{"formula": "Ag2Au2SnSb (silver gold tin antimonide)", "sg": "No. 99", "xc": "MACE-MPA-0 (machine-learned potential)", "cell volume per atom [Å^3/atom]": 21}